Formula  Symmetry  System  Theory  Remark  Result
GaPtMg₂Sr (100)  I4mm  6.6 Å thin film  r2SCAN meta-GGA  doubtful  DOS within ~0.2 eV of E_F 0.525 states/eV per atom
Sn3Si4Ge7  Imm2  -  HSE06 hybrid DFT  -  calculated largest E_g near the Fermi energy 0.551 eV; calculated energy of the lowest unoccupied state relative to the highest occupied state 0.551 eV
Rh₂TaMg  P4/mmm  hafnium at the tantalum position (Hf_Ta), 1 of 8 replaced  HSE06 hybrid DFT  -  substitution energy -1.61 eV
TiVN2  P4/mmm  -  DFT (PBEsol)  -  transverse elastic wave velocity in the polycrystal 5.586 km s⁻¹; elastic-constant Debye temperature T_D 892.3 K
SnAlTi₂  P4/mmm  neutral carbon at an interstitial site (Cᵢ), 32-site supercell, all Δμ = 0 relative to the elemental phases  vdW-DF-cx  doubtful: it includes the strain energy of another functional's geometry  ΔE_f -0.68 eV
Al₃NiCeSi  Cm  -  r2SCAN meta-GGA  -  ⟨d_NN⟩ for Al 2.428 Å; ⟨d_NN⟩ for Si 2.559 Å
SnGeO3  P21/c  Al substituting for Ge, 1 in 8  HSE06 hybrid DFT  -  calculated largest E_g near the Fermi energy 2.246 eV; calculated energy of the lowest unoccupied state relative to the highest occupied state 0.270 eV; maximum site-projected spin moment 0.127 μB
Cd4HgZnS6  P3m1  neutral Li interstitial, 36-atom cell  HSE06 hybrid DFT  -  calculated largest E_g near the Fermi energy 1.566 eV; calculated energy of the lowest unoccupied state relative to the highest occupied state 0.000 eV
Al₄CuAg  P3m1  neutral silver antisite on the aluminum site (Ag_Al) (site 4 of 4), 24-site supercell, all Δμ = 0 relative to the elemental phases  r2SCAN meta-GGA  -  ΔE_f 0.24 eV
SnPtTe (100)  Pca2₁  13.0 Å thin film  optB88-vdW  -  DOS within ~0.2 eV of E_F 0.403 states/eV per atom
Ti₅NbC₆  P2/m  neutral vacancy on the carbon sublattice (V_C) (site 2 of 4), supercell of 24 atoms  HISS  -  DOS within ~0.4 eV of E_F 0.186 states/eV per atom
Ni₂YB₂C  I4/mmm  neutral vacancy on the carbon sublattice (V_C), supercell of 30 atoms  DFT (PBEsol)  -  DOS within ~0.4 eV of E_F 0.421 states/eV per atom